Computed values

| Formula | Case | Theory | Remark | Result |
|---|---|---|---|---|
| α-cristobalite SiO2(101) surface with 4.9 single silanol groups/nm² | reaction O-H* + BCl3 + MeNH2 → O-BCl2* + MeNH2·HCl (first ligand exchange), periodic cell with a 1.63 nm² cross section | r2SCAN+rVV10 | - | newly formed B–O bond distance in the final state 1.32 Å |
| fluorinated monoclinic HfO2(001) surface with 7.6 bridging F atoms per nm² | surface Hf atom (bonded to 4 O and 2 F, and to N of the adsorbate; 0.9 Å below the adsorbate-free surface's top heavy atom) beside intact adsorbed SiMe3(NMe2), areal coverage of 0.95 per square nanometer | HSE06 ΔSCF on r2SCAN+rVV10 geometries | its lab check passed, but had no case like this; one of several forms of this termination; the surface is metastable, as it has a lower form; less sure for a transition metal in a compound | hafnium 4f7/2 core-electron binding energy shift (ΔCEBE) from the same level in the substrate 0.11 eV |